First-principles data

compound  space group  case  functional  remark  result
AlN(0001) with H$_2$O adsorbed on a quarter of the first-layer Al atoms and OH on all the others  -  O atom (in C2H3O2; bonded to C; accepting 2 H bonds from O) of reacted acetic acid (split into C2H3O2 (on Al) and H (on O)), adsorption density 1.00 nm⁻²  HSE06 ΔSCF on r²SCAN+rVV10 geometries  its lab check passed, but had no case like this; the slab has an unscreened polarization field; the surface is metastable, as it has a lower form; the slab's own field lowers the top's lines by roughly 0.55 eV against the substrate's; other products may be lower  O 1s BE (vs. E$_{vac}$ of the adsorbate-free surface, one-point calibration to experiment) 537.00 eV
polar Pca2₁ Hf$_{0.5}$Zr$_{0.5}$O$_2$ containing Sc on 12.5% of cation sites together with compensating O-site vacancies on 3.12% of O sites  -  (111) film, ε$_{xx}$ = ε$_{yy}$ = -2%, single SQS cell (Hf$_{14}$Zr$_{14}$Sc$_4$O$_{62}$), lowest unconstrained switching pathway found, 32 f.u. switched  DFT (r2SCAN)  not checked against measurements; the polar phase is strongly distorted  switching barrier E$_b$ 13.7 meV per formula unit
CoAl/ZrO$_2$/CoAl capacitor (polar Pca2_1 (001) film, (110) electrodes, short-circuited)  -  8 cation planes thick, CsCl-type CoAl strained to fit the film, abrupt single-domain model, polarization counted from cubic fluorite, polarized from bottom to top, with one O moved from the film's outermost layer into the electrode at the bottom interface, one per 80 Å², neutral cell  r²SCAN+rVV10  not checked against measurements; the electrode is strained by up to 6.5%  relaxed O–Al nearest-neighbor distance of the moved O 1.83 Å
reaction Ni(tmeda)Cl2* → NiCl2* + tmeda* on Ni/Si-terminated NiSi(111) precovered with 5.2 CH3 per nm²  -  1.54 nm² cell, tmeda: tetramethylethylenediamine  harmonic transition-state theory on r²SCAN+rVV10//rev-vdW-DF2  the same calculation in rev-vdW-DF2 missed its lab check on clean surfaces' barriers; DFT didn't follow the whole path; may be too fast, as any rise to the separated fragments isn't counted; may be bound too weakly, as this method favours another spin  log10 of the rate constant of the forward reaction in s⁻¹ at 200 °C 6.2; log10 of the rate constant of the forward reaction in s⁻¹ at 300 °C 7.4; log10 of the rate constant of the forward reaction in s⁻¹ at 400 °C 8.2; base-10 logarithm of the reaction probability per incident gas molecule at 300 °C, if not blocked by the layer -9.6
pristine GaP(110) surface  -  etch step *GaCl2 + HCl(g) → *GaCl2-Cl + H (on 1 P), where Cl is shared with Ga (HCl splitting its H-Cl bond; once the site has reacted with 2 HCl), A = 1.25 nm² per surface cell  rev-vdW-DF2//r²SCAN+rVV10  not checked against measurements  E$_{TS}$ − E$_{intermediate}$ 1.16 eV; apparent activation barrier relative to the separated reactants -0.17 eV; E$_a$,reverse relative to an intermediate 1.55 eV
the gas-phase oxidative addition IrCl(CO)2 + CH4 → IrH(CH3)Cl(CO)2  -  -  ωB97X-D3(BJ)  -  entropy of activation at 298 K with respect to the free reactants (singlet channel, 1 bar standard state) -137.4 J/(mol K); zero-point energy correction to the activation enthalpy from separated reactants (singlet pathway) -2.5 kJ/mol
GaN  -  defect pair of a Li substitutional on Ga and H at an interstitial site, charge 0, spin 1/2, about Cs symmetry, nucleus: Ga with 4 N at 1.93 to 1.98 Å and 1 Li at 2.69 Å, 1.98 Å from the atom with the most spin  r²SCAN on HSE06 geometries  -  ⁶⁹Ga quadrupole coupling constant 17.0 MHz; Voronoi spin population of the atom -0.005 electrons
interstitial hydrogen near the interface between amorphous La$_2$O$_3$ and the underlying amorphous SiO$_2$  -  depth of 3.5 Å in amorphous SiO$_2$ from interface 2, 1 O neighbor(s) in charge state +1, 1 Si neighbor(s) in charge state -1  hybrid DFT (HSE06)  one site in one model  total spin magnetization in charge state +1 0.00 Bohr magnetons; shortest interatomic distance from the H atom to a bonded neighbour, O, charge state +1 0.967 Å; IAO partial charge on H (charge state +1) 0.40 e
reaction MoH2(EtCp)2* → MoH2(cyclo[C(CH2CH2)CHCHCHCH])(EtCp)* + H* on Mo(110) precovered with 9.1 NH per nm²  -  lateral cell area: 1.75 nm²  RPBE//rev-vdW-DF2  the layer has a lower arrangement that the search missed; the program warned about an electronic state; the layer rearranges into a higher form than its reference, and a lower one may exist  transition-state energy relative to the gas-phase reactant 2.51 eV; E$_{TS}$(covered) − E$_{TS}$(clean), both relative to the gas phase 3.66 eV
hydroxylated (010) surface of β-Ga$_2$O$_3$ with terminal and bridging OH densities of 5.8 and 5.8 nm⁻², respectively  -  reaction O-GaEt2* + N2O → O-GaEt(OEt)* + N2 (oxidant's insertion; following O-H* + GaEt3 → O-GaEt2* + C2H6; the grafted Ga is bonded to one O and one OH of the surface), lateral cell area of 1.37 nm²  transition-state theory on RPBE//r²SCAN+rVV10  not checked against measurements  log10 of the reaction rate per free site in s⁻¹ from the gas at 1 Torr and 100 °C -25.8; log10 of the reaction rate per free site in s⁻¹ from the gas at 1 Torr and 200 °C -19.6; log10 of the reaction rate per free site in s⁻¹ from the gas at 1 Torr and 300 °C -15.6; log10 of the reaction rate per free site in s⁻¹ from the gas at 1 Torr and 400 °C -12.8
non-crystalline Ga-Zn oxide of metal composition Ga:Zn = 5:1  -  O atom (bonded to 4 Ga; 2.84 Å from the defect) at an O vacancy (charge +2; the missing O was bonded to 3 Ga; nearest metals Ga at 1.7 Å, Ga at 2.4 Å, Ga at 2.7 Å, Ga at 2.9 Å and Ga at 3.2 Å)  HSE06 on r²SCAN geometries  such values missed their lab check; a learned potential made the glass  ¹⁷O QCC (C_Q) 2.57 MHz
the reaction HI* → H* + I* on Ru(0001) precovered with 1.9 (Cp) per nm²  -  1.59 nm² cell  optB88-vdW//rev-vdW-DF2  the same calculation in rev-vdW-DF2 missed its lab check on clean surfaces' barriers; the clean surface's value is doubtful; the clean surface's cell may differ in width  E$_{TS}$(covered) − E$_{TS}$(clean), both relative to the gas phase 0.30 eV
amorphous GeS$_2$ with one added Co atom  -  +3 charge state, Fermi level at the middle of the gap, averaged over supercells using the most stable site in each  HSE06 on r²SCAN geometries  not checked against measurements; a learned potential made the glass; the guest binds to a flaw of the glass in some cells; charge or spin leaves the guest in some cells; an electronic state is unsure  solution energy relative to a free Co atom -0.72 eV
zinc blende SiC  -  Zn substitutional on Si, 3C structure, Q = +1, electron spin 3/2, defect symmetry roughly Td (-43m)  PBEsol on HSE06 geometries  -  spin population summed over all C atoms 2.56 electrons; spin population summed over all Si atoms 0.23 electrons; spin population summed over all Zn atoms 0.21 electrons
CuZn  Pm-3m  in tension along [100], other stresses relaxed  DFT (r2SCAN)  -  transverse strain along [010] at 1% tensile strain -0.5 %; transverse strain along [010] at 2.5% tensile strain -1.2 %; transverse strain along [010] at 3.1% tensile strain -1.4 %; transverse strain along [010] at 3.8% tensile strain -1.7 %; transverse strain along [010] at 4.4% tensile strain -2.0 %; transverse strain along [010] at 5% tensile strain -2.3 %
gaseous InMe2(dmp)  -  name: (3-dimethylaminopropyl)dimethylindium (DADI)  CCSD(T)//ωB97X-D3(BJ)  not checked against measurements  vertical IP 8.08 eV; first adiabatic ionization energy 7.09 eV
a-SiO_x with x = 1.5 (simulation cell: Si$_{44}$O$_{66}$)  -  one NH3 molecule  r²SCAN+rVV10  not checked against measurements; the glass is a bond-switching model; for the intact gas, which may also react with the glass; in some cells a lower path may be missing, or the gas only turns or shifts at the saddle, or one of the path's saddles is unconfirmed, so the barrier may be too low  activation energy for permeation, from the gas phase to the top of the easiest path through the glass (median of 5 cells) 0.66 eV; zero-point-corrected permeation barrier (maximum along the most favorable pathway through the glass, referenced to the isolated gas-phase species, median of 5 simulation cells) 0.81 eV; median diffusion barrier over 5 cells (highest point on the lowest-barrier path through the glass, relative to the lowest-energy site) 1.35 eV; diffusion barrier including zero-point energy, from the lowest-energy site to the top of the easiest path through the glass (median over 5 cells) 1.38 eV
amorphous phase of In-Ga-Zn-O with 2:3:1 cation stoichiometry  -  O atom (bonded to 1 In and 2 Ga; 3.31 Å from the defect) (the higher in coupling of 2 such) at interstitial H (charge -1; as a hydroxyl; nearest metals Ga at 2.4 Å, Ga at 2.5 Å, In at 2.6 Å, Ga at 2.8 Å and In at 3.2 Å)  DFT (r2SCAN)  such values missed their lab check; a learned potential made the glass; the structure isn't a minimum in HSE06; metals trap two of the electrons, and in HSE06 such forms are almost never as stable as charge +1  ¹⁷O QCC (C_Q) 6.56 MHz; η (EFG) 0.07
cubic W  Im$\bar{3}$m, #229  Nb randomly substituted for W, N$_{defects}$/N$_{sites}$ = 6.0/100, static ions, directional average  r²SCAN + Kubo-Greenwood on PBEsol geometries  the extrapolation to zero broadening is over 20% unsure; spin-orbit coupling, which is left out, would probably raise it  electrical resistivity in the T → 0 limit 1.5 uOhm cm; ρ$_{res}$/c (c = defect concentration) 0.25 μΩ cm per % of sites
gaseous TiEt3  -  name: triethyltitanium  ωB97M-V//ωB97X-D3(BJ)  not checked against measurements  AIE (cation rearranges) 5.50 eV
first transition state in the aqueous oxidation of the Si-Ge bond of Si(GeH3)2(OH)-GeH3 (a cluster model of SiGe) by H2O2 with HF  -  3 further explicit waters, etchant at 1 mol/L, its parts already together, multistep oxidation; at this point: Si-O forms and 2 H transfers  ωB97M-V/SMD//B3LYP-D4  -  Wiberg bond index (WBI) for the Si-Ge bond to the departing group 0.97; IAO partial charge of the central Si 0.57 e; IAO charge on the leaving Ge 0.24 e; Wiberg index of the developing Si···O bond 0.12
amorphous phase of In-Ga-Zn-O with 3:2:1 cation stoichiometry  -  Zn atom (bonded to 5 O; 3.73 Å from the defect) at an O vacancy (charge 0; the missing O was bonded to 2 In, 1 Ga and 1 Zn; nearest metals Ga at 1.5 Å, In at 2.1 Å, In at 2.6 Å, Zn at 2.9 Å and Zn at 3.0 Å)  DFT (r2SCAN)  such values missed their lab check; a learned potential made the glass  QCC C_Q for Zn-67 10.7 MHz; η (EFG) 0.24
SiH$_3$Cl* → SiH$_3$* + Cl* on O-precovered, Si-terminated Mo$_3$Si(110) (17.0 O/nm²)  -  lateral cell area: 1.35 nm²  RPBE//rev-vdW-DF2  the surface itself rearranges; the layer rearranges into a lower form than its reference; it may split as it lands; the layer has a lower arrangement that the search missed; the barrier may be too high, as the path starts above the reactants' lowest state; counts from the reactant's rearranged layer; the top may be too high, as its layer is in a higher form than the reactant's; the search may have missed a lower arrangement of the layer; may include a further rebuilding of the surface; the reactant is unbound in this method, so this means little  E$_{TS}$ − E$_{IS}$, with the adsorbed reactant as initial state 3.37 eV
cubic C  Fd$\bar{3}$m, #227  Mo at a substitutional site, charge 0, spin 1, about Td symmetry, nucleus: C with 4 C at 1.50 to 1.56 Å, 2.59 Å from the atom with the most spin, mean of 12 alike  r²SCAN on HSE06 geometries  -  Voronoi spin population of the atom 0.026 electrons